DFT results

Zr segregated at the Σ3 (112)[1$\bar{1}$0] symmetric tilt grain boundary in fcc Rh, Rh substitutional site, 1.4 Å off the boundary plane, 1 solute/0.71 nm² by r2SCAN (remark: this method missed its lab check) => impurity segregation energy with respect to the substitutional position in bulk Rh (negative = attractive) 0.06 eV
In at the coincidence interface of Rh(111) with O-terminated α-quartz SiO2(0001), substituting on the most compressed Rh site, one solute atom per 0.81 nm², matched at 13:4 surface cells, rotated by 13.9°, SiO2 strained by -1.5% and -1.5% by r2SCAN (remark: not checked against measurements; an idealized interface, with no sites tried inside the SiO2) => impurity segregation energy with respect to the substitutional position in bulk Rh (negative = attractive) -0.90 eV